First-principles data

At the PBE level, the (111) surface of SnSr [Cmcm] shows a WF of 3.3 eV.
At the PBE level, WCoO₂F₄ [Cm] shows a total magnetic moment per atom of 0.0 μ_B/atom.
At the r2SCAN level, GaPt₂Fe₇ [Cmmm] shows an atomic volume of 13 Å³ per atom.
At the r2SCAN level, CaAgF4 [I4/mcm] shows a maximum magnetic moment on an individual atom of 0.58 Bohr magnetons, a magnetisation μ_0M of 0.00 T and an energy of the lowest non-ferromagnetic order relative to the ferromagnetic state of -4 meV per magnetic atom.
According to PBE, TiBaTeO₆ [P3̄1c] (spin polarisation off) has an atomic volume of 16 Å³ per atom.
According to HSE06, Bi₂AgCuBa₂ [P6̄m2] has an atomic volume of 33 Å³ per atom.
At the r²SCAN+rVV10 level, TaI₅ [C2/m] shows a total magnetic moment per atom of 0.0 μ_B/atom.
According to HSE06, LaCa₂SbO₆ [P2₁/c] has a calculated band-gap energy of 5.3 eV.
At the PBE level, Os₂W₂Ti₂Si₃ [Ima2] shows an atomic volume of 15 Å³ per atom.
At the r²SCAN+rVV10 level, Hf₂CS₂ [P3̄m1] shows a total magnetic moment per atom of 0.0 μ_B/atom.
At the r²SCAN0 level, ScLiK₂F₆ [P3̄m1] shows an atomic volume of 15 Å³ per atom.
According to r2SCAN, YLuTlF₇ [Cmcm] has a ρ of 5.95 g/cm³, an energy relative to the most stable decomposition products of 29 meV per atom and an atomisation energy per atom of 5.59 eV per atom.
At the r2SCAN level, LaNi4B [P6/mmm] shows a compression modulus of 154 GPa.
At the r2SCAN level, Cs3TaTe4 [P-421c] shows a total magnetic moment per atom of 0.0 μ_B/atom.
According to HSE06, Y₄SrBa₂O₉ [R32] has a calculated smallest valence-to-conduction band separation at the same k-point of 5.45 eV.
According to r2SCAN, Pd₃Cu₂PbAgO₈ [C2/m] has a maximum magnetic moment on an individual atom of 0.53 Bohr magnetons and a magnetisation μ_0M of 0.00 T.
At the r2SCAN level, ThYB₄ [P6/mmm] shows an atomic volume of 13 Å³ per atom.
At the r²SCAN+rVV10 level, CdCe₂N₂Se₂ [P4₂/nmc] shows an atomic volume of 21 Å³ per atom.
According to the RPA on formation and cohesion (on PBEsol's orbitals), Zr₂YLiO₆ [Pmc2₁] has a RPA cohesive energy of 6.67 eV per atom.
At the HSE06 level, BeClF [P212121] shows a calculated smallest valence-to-conduction band separation at the same k-point of 8.18 eV.
According to r2SCAN, RhPt₂Ge [Fmmm] has a compression modulus of 225 GPa.
At the GLLB-SC level, bromargyrite (AgBr) shows a calculated minimum direct gap minus fundamental gap from GLLB-SC of 1.55 eV.
At the r2SCAN level, Cu₂KF₆ [I4₁/amd] shows an atomic volume of 14 Å³ per atom.
According to PBE, ErRh2Si [Cmcm] has a ρ of 9.47 g/cm³, an energy relative to the most stable decomposition products of 8 meV per atom and a N(E_F) of 0.43 per eV per atom.